Compound	Theory	Remark	Result
cubic La (111)/hexagonal Zr (0001) interface	r²SCAN+rVV10	-	work of separation 2.47 J/m²; shortest distance across 3.09 Å; contact potential -1.00 eV
ZrSSe on MoTe2	r²SCAN+rVV10 with HSE06 band edges	unreliable, as it has next to no gap	electron barrier from the lower sheet into the upper -1.09 eV